Simulation summary

We ran DFT-r2SCAN on the Al$_{Zr}$-F$_{O}$ complex in HZO in Pc (polar o-phase, (001) planes stacked Hf/Zr/Hf/Zr, q = -2, O site with 2 × d(Zr–O) of 2.04–2.16 Å and 1 × d(Hf–O) of 2.13 Å) (remark: such values missed their lab check) and found that its O 1s XPS binding energy shift from the pristine host (initial-state approximation, one atom 2.1 Å away from the defect center) is -0.43 eV, its O 1s ΔBE (initial state, defective minus perfect crystal, 2-atom average at 2.3 Å from the defect center) is -0.50 eV, its O 1s XPS binding energy shift from the pristine host (initial-state approximation, one atom 2.4 Å away from the defect center) is -0.55 eV, its O 1s XPS binding energy shift from the pristine host (initial-state approximation, one atom 2.6 Å away from the defect center) is -0.88 eV, its O 1s XPS binding energy shift from the pristine host (initial-state approximation, one atom 2.9 Å away from the defect center) is -0.27 eV and its O 1s XPS binding energy shift from the pristine host (initial-state approximation, one atom 3.1 Å away from the defect center) is -0.20 eV.
We ran HSE06 on r2SCAN geometries on GaP (F-43m) at 6.25% O occupancy of the P site (1.5×10²¹ O atoms per cm³) (neutral dopants in a periodic supercell, undoped r2SCAN lattice parameters, without SOC) (remark: not checked against measurements; one dopant per cell can't show mixed charge states) and found that its host-band free-carrier count per dopant is 0.00.
When Cd on Hf's site in HfO2 in P42/nmc is calculated with DD-RSH-CAM, the minimum Cd–O interatomic distance in charge state 0 is 2.22 Å, the magnitude of the Cd displacement from its lattice site for defect charge 0 is 0.13 Å, the minimum Cd–O interatomic distance in charge state -2 is 2.23 Å and the magnitude of the Cd displacement from its lattice site for defect charge -2 is 0.00 Å.
We ran transition-state theory on r2SCAN+rVV10 on the reaction Ge-Se + H2O → Ge-OH + H-Se of one molecule with one Ge-Se bond in GeSe$_{2}$ with an amorphous structure (for cleavage of one 2.41 Å bond selected for a low transition-state energy, where the attacked Ge has 4 Se neighbors and the departing Se has 2 Ge neighbors, with an Ge–Se–Ge angle of 108°) (remark: not checked against measurements; a learned potential made the glass; may be several orders of magnitude too high; the highest of 2 saddles; no tunnelling or back reaction) and found that its log10 of the reaction rate constant k in s⁻¹ at 25 °C, starting from the molecular precursor state beside the bond is 0.3 and its log10(r/s⁻¹) for the per-bond rate r at 25 °C and an equilibrium gas pressure of 1 bar is 0.0.
When the homogeneous gas reaction in which Pt(CH$_{2}$CHCH$_{2}$)$_{2}$ and Ga(CH$_{3}$)$_{3}$ swap ligands to yield Pt(CH$_{2}$CHCH$_{2}$)(CH$_{3}$) and Ga(CH$_{2}$CHCH$_{2}$)(CH$_{3}$)$_{2}$ is calculated with PBE0-D3(BJ)//ωB97X-D3(BJ) (remark: not checked against measurements), the ΔH$_{r}$(T = 298 K) is 125.3 kJ/mol.
We ran DFT-r2SCAN on an interstitial O2 molecule in amorphous In-Ga oxide (In:Ga = 3:1) (charge -2, as a peroxide ion, with O bonded to In at 2.24 Å, In at 2.37 Å, In at 2.39 Å, and O bonded to In at 2.21 Å, In at 2.24 Å) (remark: a learned potential made the glass) and found that its O–O bond distance is 1.507 Å, its highest harmonic wavenumber of the defect with the host atoms frozen is 831 1/cm and its Bader charge averaged over those O atoms is -0.73 e.
When the mean spectrum of 8 random O atoms in amorphous In-Ga-Zn oxide (In:Ga:Zn = 3:1:1) (defect-free, quenched sample 7, 1 eV broadening, energy scale calibrated to ZnO's measured peak) is calculated with r2SCAN with a full core hole (remark: not checked against measurements; a learned potential made the glass), the oxygen K-shell absorption cross-section σ at the spectrum's only peak is 0.98 Mb.
When Ru on an Al site at the Al-terminated θ-CuAl$_{2}$(001)/Ta-terminated WC-type TaN(0001) coincidence interface (Γ = 1/1.08 atoms/nm², 3:15 interface supercell, twisted by 15°, TaN lattice strained 0.1% and -3.7%) is calculated with RPBE (remark: not checked against measurements; an idealized interface, with no sites tried inside the TaN), the segregation energy at the most stable site, relative to a substitutional site in bulk CuAl$_{2}$ (negative = favorable segregation) is -1.00 eV.